Simulation summary

Formula  Case  Method  Remark  Edge a of its 12-atom cell [Å]  Edge b of its 12-atom cell [Å]  Edge c of its 12-atom cell [Å]
polar orthorhombic phase (Pca21) of bulk Hf0.5Zr0.5O2  ordered alloy, stress-free  r2SCAN+rVV10  not checked against measurements  5.245  5.035  5.057